DFT results

1. monoclinic AgSO$_3$F (#4), p-type conduction: r2SCAN with spin–orbit coupling (remark: The holes are so heavy that they may hop rather than move in bands, which the calculation assumes) peak relaxation-time-normalized power factor at 900 K 9.9 ×10¹⁰ W/(m K² s)
2. hexagonal MgS (#186), n-type carriers: HSE06 with spin–orbit coupling maximum PF/τ at 600 K with a Seebeck coefficient of at least 100 μV/K in magnitude 5.9 ×10¹⁰ W/(m K² s), maximum PF/τ at 900 K with a Seebeck coefficient of at least 100 μV/K in magnitude 12 ×10¹⁰ W/(m K² s)